a Si dangling bond (backed by two Si and one O) near the interface of HfO2/SiO2 on Si(001), 0.6 Å into the Si from interface 1, the upper (001) face of Si against SiO2, total charge 0, reaction: Si• + HF → Si-F + H; LC-ωPBE (remark: one path at one site in one model; the molecule starts bonded to another atom; the released atom ends up bonded, not free; not checked against measurements); E_IS − E(DB⁰) − E(HF, gas) -0.83 eV
Si dangling bond (backed by two O and one Ge) near the interface of SiO2 on Ge(001), 1.1 Å into the amorphous SiO2 from interface 2, total charge 0, reaction: Si• + HF → Si-F + H; RPBE (remark: one path at one site in one model; the released atom ends up bonded, not free; not checked against measurements); E_IS − E(DB⁰) − E(HF, gas) 0.06 eV; saddle-point energy relative to the neutral dangling bond and HF at infinite separation 0.10 eV; ΔE of reaction, isolated reactants to isolated products -0.11 eV
SiO2 on (110) silicon, Si dangling bond (backed by three Si, a centre of the Pb family) near the interface, 0.7 Å into the Si from interface 2, total charge 0, reaction: Si• + HF → Si-F + H; r²SCAN (remark: one path at one site in one model; the released atom ends up bonded, not free; an end point may not be fully relaxed; the path dips below its start; not checked against measurements); E_IS − E(DB⁰) − E(HF, gas) 0.27 eV